Computed values

compound & space group & system & theory & remark & result \\
\hline
free pair of neutral aluminum and calcium atoms & - & lowest electronic state found, the interaction energy over the bare nuclei's repulsion & scalar-relativistic r2SCAN & not checked against measurements & screening function φ(0.45 Å) 0.103; screening function φ(0.5 Å) 0.0843; screening function φ(0.6 Å) 0.0595; screening function φ(0.7 Å) 0.0446; screening function φ(0.8 Å) 0.0350; screening function φ(0.9 Å) 0.0276 \\
clean (010) face of orthorhombic NiSi (Pnma, shortest axis b) & - & surface Ni atom (bonded to 4 Si, and to S of the adsorbate; 0.2 Å above the adsorbate-free surface's top heavy atom) beside reacted SF6 (split into F3S (on Ni) and 3 × F (on Si)), coverage 0.89 per nm² & r2SCAN ΔSCF on r2SCAN+rVV10 geometries & its lab check passed, but had no case like this; the thin slab distorts; the surface is metastable, as it has a lower form; its calibration, in a metal, may not carry over; other products may be lower & Ni 2p3/2 core-level binding energy (CLBE, Fermi-level reference, aligned to one measured peak) 854.15 eV \\
zirconium trialuminide & I4/mmm, tetragonal & zirconium antisite on the aluminum site paired with aluminum interstitial, lowest such form found, D023 structure & RPBE + dilute-defect thermodynamics with r2SCAN vibrations & not checked against measurements & lg cd at thermal equilibrium, 400 °C, stoichiometric material, cd per lattice site -24.1; log10 of the equilibrium defect concentration per lattice site at 400 °C with 0.2 at.% excess Al -31.3; log10 of the equilibrium defect concentration per lattice site at 400 °C with 0.2 at.% excess Zr -18.2 \\
a-WO3 with 4.1 OH/nm² (W native oxide model) & - & HfCl4 adsorbed on a full inhibitor layer of bis(dimethylamino)dimethylsilane (bound by SiMe2(NMe2)2 + 2 H* → SiC4H13N* + C2H7N; 2.0 per nm²), 1.46 nm² cell, gas at 10 Pa & transition-state theory on rev-vdW-DF2//r2SCAN+rVV10 & not checked against measurements; one patch of a glass that a learned potential made; other bonds change too; with estimated vibrations & log10(θ) at adsorption-desorption equilibrium for the intact molecule, 250 °C, reactions ignored -3.1 \\
gas-phase dissociative electron attachment e⁻ + Ru(C6H6)(cod) → Ru(C6H6)⁻ + cod & - & cod: 1,5-cyclooctadiene & PBE0-D3(BJ)//ωB97X-D3(BJ) & not checked against measurements & Eth (thermochemical, 0 K) 3.18 eV \\
the gas-phase dissociative ionization e⁻ + SnH2I2 → SnHI2⁺ + H + 2 e⁻ & - & - & CCSD(T)//ωB97X-D3(BJ) & not checked against measurements & Eth (thermochemical, 0 K) 10.48 eV \\
bare RuAl(110) & - & Cl atom (in ClGe; bonded to Ge) of reacted GeCl4 (split into ClGe (on Ru) and 3 × Cl (on Al and Ru)), coverage 1.00 per nm² & RPBE ΔSCF on r2SCAN+rVV10 geometries & not checked against measurements; other products may be lower; a charge-transfer final state, so the main line may lie higher & ΔBE(Cl 2p3/2) vs. Cl bonded to Ge in GeCl4(g) (adsorbate-free surface work function Φ added) -3.34 eV \\
gas-phase dissociative ionization e⁻ + BCl2(NMe3) → BCl2 + NMe3⁺ + 2 e⁻ & - & - & ωB97M-V//ωB97X-D3(BJ) & not checked against measurements & Eth (thermochemical, 0 K) 9.15 eV \\
amorphous In-Ga-Zn-O (In:Ga:Zn = 1:3:6) & - & O atom (bonded to 4 Zn at 1.92 to 2.03 Å), defect-free, quenched sample 2 & r2SCAN with semicore states & such values missed their lab check; a learned potential made the glass & oxygen-17 quadrupolar coupling C_Q 1.62 MHz \\
free pair of neutral fluorine and indium atoms & - & lowest electronic state found, relative to the separate atoms & scalar-relativistic CCSD(T) & not checked against measurements & pair interaction energy at an interatomic distance of 0.2 Å 8201.7 eV; pair interaction energy at an interatomic distance of 0.25 Å 5051.8 eV; pair interaction energy at an interatomic distance of 0.3 Å 3309.2 eV; pair interaction energy at an interatomic distance of 0.35 Å 2293.1 eV; pair interaction energy at an interatomic distance of 0.4 Å 1653.0 eV; pair interaction energy at an interatomic distance of 0.45 Å 1206.9 eV \\
zinc-blende boron nitride & - & substitutional carbon impurity at the boron site (C(B)), charge +1, atom: B with 4 N at 1.55 to 1.60 Å, 2.6 Å from the defect & HSE06 ΔSCF on r2SCAN geometries & such values missed their lab check, which had only other elements & ΔBE(B 1s) vs. defect-free bulk 0.82 eV \\
reduced-density amorphous InGaZnO4 (ρ = 4.75 g cm⁻³) & - & Ga atom (bonded to 4 O at 1.82 to 1.97 Å), defect-free, quenched sample 1 & HSE06 on r2SCAN geometries & such values missed their lab check; a learned potential made the glass & C_Q(⁷¹Ga) 19.9 MHz \\
zinc selenide & F-43m, cubic & Li substituting for Zn at an intrinsic stacking fault (ISF) on (111), charge -1 & DFT-r2SCAN & - & Bader charge of Li at the site nearest the fault plane 0.87 e; dNN(Li), site closest to fault plane 2.48 Å; Q_Bader(Li), far from the fault 0.87 e; Li nearest-neighbour distance far from the fault plane 2.473 Å \\
gaseous TiCpCl & - & name: chloro(cyclopentadienyl)titanium & CCSD(T)//ωB97X-D3(BJ) & not checked against measurements; a ground state's spin is unsure & adiabatic electron affinity EA_ad 0.55 eV; anion vertical electron detachment energy (VEDE) 0.59 eV \\
bare ruthenium(0001) & - & reaction HfCpCl3 → Hf(C5H5)Cl2* + Cl* (HfCpCl3 = trichloro(cyclopentadienyl)hafnium) at a full inhibitor layer of bis(dimethylamino)dimethylsilane (bound by SiMe2(NMe2)2 → SiC6H17N2* + ½ H2; 1.9 per nm²), less one molecule per cell,, 1.57 nm² cell & r2SCAN+rVV10 & - & Bader atomic charge of the Hf atom taking part in the reaction, at the transition state 2.02 e; Bader atomic charge of the Cl atom taking part in the reaction, at the transition state -0.63 e \\
a shorted capacitor of tetragonal (P4mm) BaTiO3 (001) between RuO2-ended SrRuO3(001) electrodes & - & 17 cation planes thick, ending in BaO, cubic perovskite SrRuO3 strained to fit the film, abrupt single-domain model, with Sr in place of all the outermost cations at its top interface, polarized toward the top interface & RPBE on r2SCAN+rVV10 geometries & not checked against measurements; sensitive to spin; a band edge may be pinned at the Fermi level & out-of-plane internal field E_int in the film (positive if parallel to the polarization) -2.1 MV/cm \\